DFT results

Task: estimate the r2SCAN+rVV10 result for Sc2O3(110) with a SrSn(010) overlayer (remark: this method failed a lab check: work of separation).
Answer: interfacial work of separation 1.16 J/m2

Q: What does r2SCAN with HSE06 band edges give for an Au/c-BN(001) stack (remark: this method failed its lab check)?
A: The Schottky barrier Φ_n is 3.03 eV and the Schottky barrier Φ_p is 2.75 eV.

Task: estimate the r2SCAN+rVV10 with HSE06 band edges result for monolayer HfNCl stacked on monolayer In2Se3-tet (remark: this method failed a lab check: barrier for holes).
Answer: hole barrier from the bottom layer into the top layer 1.991 eV

Task: estimate the DFT (r2SCAN) result for the Mn-for-Ga or Mn-for-In substitution at the heterointerface of In0.25Ga0.75As on (001)-oriented GaAs (1.56×10¹⁴/cm²).
Answer: energy of segregation to the interface from within GaAs -0.24 eV, energy of segregation to the interface from within In0.25Ga0.75As 0.02 eV and solute energy within In0.25Ga0.75As referenced to that within GaAs -0.26 eV

Task: estimate the r2SCAN+rVV10 result for InAs(110) with a CoSn2(101) overlayer.
Answer: minimum distance across the interface d_min 2.37 Å and interface dipole 0.07 eV

Task: estimate the DFT (r2SCAN) result for a La3Si gate electrode on Al2O3 (remark: a learned potential made the glass; this method failed a lab check: effective work function on HfO₂).
Answer: effective metal work function 3.439 eV

Q: What does r2SCAN with HSE06 band edges give for a crystalline NbN gate electrode on HfO2, with 7 interfacial O atoms per nm² (remark: a learned potential made the glass; doubtful)?
A: The Schottky barrier Φ_p is 2.716 eV.

Q: What does HSE06 + spin-orbit coupling give for AlN/In0.125Al0.1875Ga0.6875N on GaN(0001)?
A: The electron barrier from the first layer into the second layer is -1.518 eV, the calculated bandgap of the first layer is 5.080 eV and the calculated bandgap of the second layer is 2.942 eV.

Q: What does r2SCAN+rVV10 give for BiS2(10-1) with a PrOBr(001) overlayer?
A: The interfacial work of separation is 0.42 J/m2, the minimum distance across the interface d_min is 3.12 Å and the interface dipole is 0.18 eV.

Q: What does r2SCAN+rVV10 give for Ca2Ta2O7(100) with a MgAu(100) overlayer?
A: The minimum distance across the interface d_min is 1.99 Å and the interface dipole is 0.10 eV.

Q: What does r2SCAN+rVV10 with HSE06 band edges give for Pnma Nb2C(100) on R-3c TeO3(10-11) (remark: this method failed a lab check: a barrier's change between two metals on one substrate)?
A: The Schottky barrier Φ_n is -0.31 eV and the Schottky barrier Φ_p is 3.46 eV.

Q: What does r2SCAN with hybrid band edges give for the Tm2Zr2O7/4H-SiC heterojunction (remark: a learned potential made the glass; this method failed a lab check: barrier for electrons; 4f levels left out)?
A: The electron tunneling barrier is 0.374 eV.

Q: What does r2SCAN with HSE06 band edges give for a TaCo3/GaN(000-1) stack (remark: this method failed its lab check)?
A: The Schottky barrier Φ_n is 0.51 eV and the Schottky barrier Φ_p is 2.64 eV.

Task: estimate the r2SCAN with HSE06 band edges result for NbGe2 on diamond(110) (remark: this method failed its lab check).
Answer: Schottky barrier Φ_n 4.30 eV and Schottky barrier Φ_p 1.00 eV

Task: estimate the r2SCAN+rVV10 with HSE06 band edges result for a NaErS2(10-14)/HgCdTe2(100) [zincblende (110)] junction (remark: 4f levels left out).
Answer: hole barrier from the film into the substrate -0.90 eV and electron barrier from the substrate into the film 1.81 eV

Task: estimate the r2SCAN+rVV10 with HSE06 band edges result for an AgGaTe2(101)/CuInO2(01-12) junction.
Answer: hole barrier from the film into the substrate 0.60 eV and electron barrier from the substrate into the film -0.03 eV

Q: What does r2SCAN+rVV10 give for CaSe(100) with a TiGe2(001) overlayer?
A: The minimum distance across the interface d_min is 2.70 Å and the interface dipole is 1.14 eV.

Q: What does DFT (r2SCAN) give for a crystalline NbTaN2 gate electrode on HfO2, with 7 interfacial O atoms per nm² (remark: a learned potential made the glass)?
A: The vacuum WF of the gate electrode with the dielectric removed is 6.528 eV.

Task: estimate the DFT (r2SCAN) result for a crystalline AgW gate electrode on Al2O3, with 2 interfacial O atoms per nm² (remark: a learned potential made the glass).
Answer: vacuum WF of the gate electrode with the dielectric removed 4.662 eV and unrelaxed W_ad 1.682 J/m2

Task: estimate the r2SCAN+rVV10 result for Pt3Sn(111) bonded to SiO2(101) (α-cristobalite structure).
Answer: interfacial distance 2.69 Å

Q: What does r2SCAN+rVV10 give for Nd(0001) with a LaNi2(111) overlayer?
A: The interfacial work of separation is 2.00 J/m2, the minimum distance across the interface d_min is 2.79 Å and the ΔΦ (film relative to the substrate) is -0.02 eV.

Q: What does r2SCAN+rVV10 with HSE06 band edges give for a GeSb2Te4(0001)/ScAl3N4(010) [wurtzite (11-20)] junction?
A: The hole barrier from the film into the substrate is 1.40 eV.

Task: estimate the HSE06 + spin-orbit coupling result for the GaSb–InSb0.1875P0.8125 heterointerface, pseudomorphic on GaSb(110).
Answer: electron barrier from the first layer into the second layer -0.646 eV, hole barrier from the first layer into the second layer 0.617 eV, calculated bandgap of the first layer 0.593 eV and calculated bandgap of the second layer 0.564 eV

Task: estimate the r2SCAN with HSE06 band edges result for a Zr2Ga/GaN(000-1) stack (remark: this method failed its lab check).
Answer: Schottky barrier Φ_n 0.67 eV and Schottky barrier Φ_p 2.48 eV

Task: estimate the DFT (r2SCAN) result for a Sn/Cd2SeTe(001) stack.
Answer: areal energy density of the interface 0.41 J/m2

Q: What does r2SCAN+rVV10 give for Fm-3m HfO2(111) on R-3m Bi2Se3(0001)?
A: The interfacial work of separation is 0.30 J/m2, the minimum distance across the interface d_min is 3.10 Å and the interface dipole is 0.10 eV.

Q: What does DFT (r2SCAN) give for a TcSi3 gate electrode on ZrO2 (remark: a learned potential made the glass)?
A: The vacuum WF of the gate electrode with the dielectric removed is 4.757 eV and the unrelaxed W_ad is 1.779 J/m2.

Task: estimate the r2SCAN+rVV10 result for Ag2BaGeS4(110) with a TbMg(110) overlayer.
Answer: minimum distance across the interface d_min 2.37 Å and interface dipole 0.19 eV

Task: estimate the r2SCAN+rVV10 result for BaO2(001) with a Cr2AlC(0001) overlayer.
Answer: minimum distance across the interface d_min 1.84 Å and interface dipole -0.32 eV

Q: What does r2SCAN+rVV10 with HSE06 band edges give for monolayer HfS2 stacked on monolayer PbFI?
A: The electron barrier from the bottom layer into the top layer is -0.721 eV.

Q: What does r2SCAN+rVV10 give for CuBSe2(101) with a TaN(10-11) (P-62m) overlayer (remark: this method failed a lab check: work of separation)?
A: The interfacial work of separation is 2.13 J/m2.

Q: What does r2SCAN+rVV10 give for K2S3(100) with a Ni3S2(10-11) overlayer (remark: this method failed a lab check: work of separation)?
A: The interfacial work of separation is 0.65 J/m2.